TASK on r2SCAN+rVV10 geometries gives Cl-doped 2H-WS2 (P63/mmc) with 2.08% of S sites substituted (7.7×10²⁰ cm⁻³) (bulk layered crystal, periodic array of neutral dopants, at the undoped r2SCAN+rVV10 lattice, site symmetry 3m, no spin-orbit coupling) (remark: not checked against measurements; another form is close in energy, and other methods may prefer it; its carriers are neither clearly free nor bound) a total magnetic moment per dopant of 0.75 μ_B, a local magnetic moment of Cl of 0.03 μ_B and a moment carried by the atoms neighbouring chlorine of 0.53 μ_B.

DFT (r2SCAN) predicts that cubic SiC (3C, F-43m) with 3.7% of the carbon atoms replaced by indium (1.8×10²¹ cm⁻³) (periodic array of neutral dopants, at the undoped r2SCAN lattice, site symmetry -43m) (remark: not checked against measurements) has a total magnetic moment per dopant of 0.91 μ_B.